Calculated properties

Task: estimate the r2SCAN result for Ca2InGaS5 (space group Cmc2_1).
Answer: number of electrons in occupied 3p states per S atom 4.9 and VBM-referenced center of mass of the occupied S 3p partial DOS -1.86 eV

Task: estimate the r2SCAN+rVV10 result for La4YS4 (space group I4/m).
Answer: number of electrons in occupied 5d states per La atom 2.1, number of electrons in occupied 4f states per La atom 0.2, occupied La 4f band center relative to the Fermi level -2.39 eV, number of electrons in occupied 4d states per Y atom 1.9, occupied Y 4d band center relative to the Fermi level -2.44 eV and number of electrons in occupied 3p states per S atom 4.5

Task: estimate the r2SCAN result for Na2AgScF6 (space group R3).
Answer: number of electrons in occupied 4d states per Ag atom 10, VBM-referenced center of mass of the occupied Ag 4d partial DOS -0.54 eV, number of electrons in occupied 3d states per Sc atom 1.0, VBM-referenced center of mass of the occupied Sc 3d partial DOS -4.26 eV, number of electrons in occupied 2p states per F atom 5.7 and VBM-referenced center of mass of the occupied F 2p partial DOS -3.57 eV

Task: estimate the r2SCAN result for La6Ir3In (space group P2_1/m).
Answer: number of electrons in occupied 5d states per La atom 2.1, occupied La 5d band center relative to the Fermi level -2.20 eV, number of electrons in occupied 4f states per La atom 0.2, occupied La 4f band center relative to the Fermi level -2.18 eV, number of electrons in occupied 5d states per Ir atom 8.0 and occupied Ir 5d band center relative to the Fermi level -2.71 eV

Q: What does r2SCAN give for Ag6Zn5 (space group C2/m)?
A: The number of electrons in occupied 4d states per Ag atom is 9.9, the occupied Ag 4d band center relative to the Fermi level is -5.19 eV, the number of electrons in occupied 3d states per Zn atom is 10 and the occupied Zn 3d band center relative to the Fermi level is -7.79 eV.

Task: estimate the r2SCAN+rVV10 result for EuPaAs2 (space group R-3m).
Answer: number of electrons in occupied 5d states per Eu atom 1.6, number of electrons in occupied 4f states per Eu atom 6.8, occupied Eu 4f band center relative to the Fermi level -0.32 eV, number of electrons in occupied 6d states per Pa atom 2.8, number of electrons in occupied 5f states per Pa atom 1.6 and occupied Pa 5f band center relative to the Fermi level -1.29 eV

Task: estimate the r2SCAN result for K2Li4SbAs (space group Pmm2).
Answer: number of electrons in occupied 3p states per K atom 6.0, VBM-referenced center of mass of the occupied K 3p partial DOS -14.93 eV, number of electrons in occupied 5s states per Sb atom 1.7, VBM-referenced center of mass of the occupied Sb 5s partial DOS -8.23 eV, number of electrons in occupied 5p states per Sb atom 4.9 and VBM-referenced center of mass of the occupied Sb 5p partial DOS -1.30 eV

Task: estimate the r2SCAN+rVV10 result for Ba2ScInTe5 (space group Cmc2_1).
Answer: number of electrons in occupied 5p states per In atom 1.8, number of electrons in occupied 5s states per Te atom 1.8, VBM-referenced center of mass of the occupied Te 5s partial DOS -10.29 eV, number of electrons in occupied 5p states per Te atom 4.9 and VBM-referenced center of mass of the occupied Te 5p partial DOS -1.82 eV